DFT results

At the r²SCAN level, LaMnPd6 (Fm-3m) shows a crystal density of 10.32 g/cm3, a ΔE vs. competing phases of 33 meV per atom, an E_coh of 4.53 eV per atom and a DOS(EF) of 0.39 per eV per atom.
At the r²SCAN level, Ac2Ge3 (I-42d) shows a crystal density of 7.64 g/cm3, a ΔE vs. competing phases of 38 meV per atom, an E_coh of 4.49 eV per atom and a DOS(EF) of 0.45 per eV per atom.
According to r²SCAN, CrB (Pnma) has a crystal density of 6.18 g/cm3, a ΔE vs. competing phases of 32 meV per atom, an E_coh of 5.23 eV per atom and a DOS(EF) of 0.87 per eV per atom. Experiment gives CrB (Cmcm) a density of 6.2 g/cm³ (single crystal).
At the r²SCAN level, TaCo₄Ge₄ (C2/m) shows a crystal density of 9.92 g/cm3, a ΔE vs. competing phases of 337 meV per atom, an E_coh of 4.60 eV per atom and a DOS(EF) of 0.49 per eV per atom.
According to r2SCAN+rVV10, BiSnCl₅ (Cc) has a crystal density of 4.61 g/cm3, a ΔE vs. competing phases of 12 meV per atom and an E_coh of 3.01 eV per atom.
At the r²SCAN level, ScCo2Pt (R-3m) shows a crystal density of 10.12 g/cm3, a ΔE vs. competing phases of 173 meV per atom, an E_coh of 5.28 eV per atom and a DOS(EF) of 0.45 per eV per atom.
At the r²SCAN level, Cs₄NaPbNS₃ (P1) shows a crystal density of 3.93 g/cm3, a ΔE vs. competing phases of 59 meV per atom and an E_coh of 3.01 eV per atom.
According to r2SCAN+U, CoInO₃ (Pnma) (no spin) has a crystal density of 7.52 g/cm3.
According to r²SCAN, dialuminum trisulfide (Pbcn) has a crystal density of 2.96 g/cm3 and an E_coh of 4.35 eV per atom. Experimentally, Al2S3 (P61) has a cohesive energy of 4.59 eV per atom (heats of formation). Experimentally, Al2S3 (wurtzite, P63mc) has a density of 2.55 g/cm³.
According to PBEsol, magnesium scandium sulfide (C2/m) has a crystal density of 3.10 g/cm3 and a ΔE vs. competing phases of 33 meV per atom.
According to r²SCAN, CdZn₄Te₅ (P2₁) has a crystal density of 5.64 g/cm3, a ΔE vs. competing phases of 8 meV per atom and an E_coh of 2.39 eV per atom.
According to r²SCAN, zinc orthosilicate-III (Pnma) has a crystal density of 4.27 g/cm3, a ΔE vs. competing phases of 14 meV per atom and an E_coh of 4.96 eV per atom. In the lab, Zn2SiO4 (willemite, R-3) shows a density of 4 g/cm³ (specific gravity of mineral).
According to r²SCAN, PaMnCoSi₂ (P4/nmm) has a crystal density of 8.78 g/cm3, a ΔE vs. competing phases of 1 meV per atom, an E_coh of 5.33 eV per atom and a DOS(EF) of 0.20 per eV per atom.
According to r2SCAN+U, SrZnNiO₃ (C2/m) has a crystal density of 6.08 g/cm3 and a ΔE vs. competing phases of 113 meV per atom.
At the r2SCAN+rVV10 level, Zn₂TeSe (R3m) shows a crystal density of 5.55 g/cm3, a ΔE vs. competing phases of 31 meV per atom and an E_coh of 2.79 eV per atom.
At the r2SCAN+rVV10 level, trimagnesium diarsenide (P6₃/mmc) shows a crystal density of 3.11 g/cm3 and an E_coh of 3.04 eV per atom. As measured, Mg3As2 (phase not stated) has a density of 3.15 g/cm³ (298 K).
According to optB86b-vdW, SbI5Cl4 (P1) has a crystal density of 4.14 g/cm3 and a ΔE vs. competing phases of 36 meV per atom.
At the r2SCAN+rVV10 level, Co3TiS5 (P21/c) (no spin) shows a crystal density of 4.96 g/cm3, an E_coh of 4.71 eV per atom and a DOS(EF) of 0.519 per eV per atom.
At the r2SCANh level, Y₃ThH₆ (R3̄m) shows a crystal density of 6.01 g/cm3 and a ΔE vs. competing phases of 24 meV per atom.
At the r2SCAN+U level, BaCo₂GeO₆ (C2/m) shows a crystal density of 5.54 g/cm3 and a ΔE vs. competing phases of 77 meV per atom.
According to r²SCAN, Co₂GaGe (Fm3̄m) has a crystal density of 9.17 g/cm3, a ΔE vs. competing phases of 87 meV per atom, an E_coh of 4.10 eV per atom and a DOS(EF) of 0.31 per eV per atom.
At the r2SCAN+U level, MgV₃Si₂O₈ (R3̄m) shows a crystal density of 4.35 g/cm3 and a ΔE vs. competing phases of 18 meV per atom.
At the r²SCAN level, Hf₃WN₆ (Pcca) shows a crystal density of 10.92 g/cm3, a ΔE vs. competing phases of 21 meV per atom and an E_coh of 7.04 eV per atom.
At the r²SCAN level, BaAgZnO₃ (P1) shows a crystal density of 5.56 g/cm3, a ΔE vs. competing phases of 110 meV per atom and an E_coh of 4.00 eV per atom.